Within r2SCAN, Na4Se5S (Cm) is found to have a formation energy referenced to the Cmc21 phases of Na2S3 and Na2Se3 of 15.06 meV per atom.